DFT results

FeCoNi in C2/m, (100) surface, 11.9 Å film
functional: r²SCAN
electronic density of states near the Fermi level (within about 0.2 eV): 0.843 states/eV per atom
spin polarisation in the vicinity of the Fermi level: -67.85 %
highest spin magnetic moment among all atomic sites: 2.676 μ_B

MoTaW, (010)-oriented film, about 14 Å thick (on the ordered crystal's own axes), with Ru for the outermost Mo
functional: GGA-PBE
electronic density of states near the Fermi level (within about 0.2 eV): 0.652 states/eV per atom

FeSbTi, (110)-oriented film, about 8 Å thick
functional: PW91
electronic density of states near the Fermi level (within about 0.2 eV): 0.785 states/eV per atom
spin polarisation in the vicinity of the Fermi level: -32.84 %
highest spin magnetic moment among all atomic sites: 1.651 μ_B

B20 RhSn
functional: r²SCAN
remark: doubtful
electronic density of states near the Fermi level (within about 0.2 eV): 0.211 states/eV per atom

(010)-oriented ordered Hf$_{0.5}$Ti$_{1.5}$N surface in No. 38, 10.4 Å film
functional: GGA-PBE
electronic density of states near the Fermi level (within about 0.2 eV): 0.751 states/eV per atom

ordered Ta$_{0.5}$Nb$_{0.5}$C, (110)-oriented film, about 11 Å thick ({100} on the underlying cubic axes), with W for the outermost Nb
functional: revPBE
remark: doubtful
electronic density of states near the Fermi level (within about 0.2 eV): 0.356 states/eV per atom

CaBi2 in Cmcm, (001) surface, 11.3 Å film
functional: GGA-PBEsol
electronic density of states near the Fermi level (within about 0.2 eV): 0.617 states/eV per atom

hexagonal close-packed Zn
functional: GGA-PBEsol
electronic density of states near the Fermi level (within about 0.2 eV): 0.180 states/eV per atom
avg. Fermi velocity v$_F$: 14.64 10⁵ m/s

AuPdSn2 in P-3m1, (11-20) surface, 6.3 Å film
functional: GGA-PBE
electronic density of states near the Fermi level (within about 0.2 eV): 0.458 states/eV per atom

MgLiSn in F-43m, (110) surface, 9.0 Å film
functional: GGA-PBEsol
electronic density of states near the Fermi level (within about 0.2 eV): 0.580 states/eV per atom

(100)-oriented MoTi surface in No. 65, 11.1 Å film
functional: LDA
electronic density of states near the Fermi level (within about 0.2 eV): 1.379 states/eV per atom

WC-type MoN
functional: GGA-PBEsol
electronic density of states near the Fermi level (within about 0.2 eV): 0.553 states/eV per atom
avg. Fermi velocity v$_F$: 6.214 10⁵ m/s

(10$\bar{1}$0)-oriented C$_3$Hf$_2$Zr surface in No. 164, 11.3 Å film
functional: r2SCAN+SOC
electronic density of states near the Fermi level (within about 0.2 eV): 0.448 states/eV per atom

LaCu2In, (110) film, about 7 Å thick, with Au for the outermost In
functional: r²SCAN
electronic density of states near the Fermi level (within about 0.2 eV): 0.583 states/eV per atom

Ni, (111)-oriented film, about 14 Å thick, with Pd for the outermost Ni
functional: LDA
electronic density of states near the Fermi level (within about 0.2 eV): 1.506 states/eV per atom
spin polarisation in the vicinity of the Fermi level: -71.47 %
highest spin magnetic moment among all atomic sites: 0.671 μ_B

(111)-oriented Ag$_3$Zn surface in No. 221, 11.5 Å film
functional: GGA-PBE
electronic density of states near the Fermi level (within about 0.2 eV): 0.307 states/eV per atom

(010)-oriented Al$_3$NiRu$_2$ surface in No. 65, 18.5 Å film
functional: GGA-PBEsol
electronic density of states near the Fermi level (within about 0.2 eV): 0.362 states/eV per atom

(11$\bar{2}$0)-oriented GaInLi$_3$ surface in No. 160, 6.9 Å film
functional: GGA-PBEsol
remark: doubtful
electronic density of states near the Fermi level (within about 0.2 eV): 0.468 states/eV per atom

(110)-oriented bcc Sr surface, 13.2 Å film
functional: LDA
remark: doubtful
electronic density of states near the Fermi level (within about 0.2 eV): 1.044 states/eV per atom

TiTaSi4 in Amm2, (010) surface, 3.5 Å film
functional: GGA-PBE
electronic density of states near the Fermi level (within about 0.2 eV): 0.961 states/eV per atom

(110)-oriented B2 HgLi surface, 4.6 Å film
functional: GGA-PBEsol
electronic density of states near the Fermi level (within about 0.2 eV): 0.577 states/eV per atom

HfTaSe4 in C2/m
functional: PBE+D3(BJ)
electronic density of states near the Fermi level (within about 0.2 eV): 0.348 states/eV per atom
G$_H$: 32.28 GPa
polycrystalline Young's modulus (Hill): 77.26 GPa

PdPtSe$_2$Te$_2$ in No. 6, freestanding sheet, 2 layers
functional: r2SCAN+rVV10
electronic density of states near the Fermi level (within about 0.2 eV): 0.262 states/eV per atom

MoS$_4$V in No. 51, freestanding sheet, 3 layers
functional: LDA
electronic density of states near the Fermi level (within about 0.2 eV): 0.510 states/eV per atom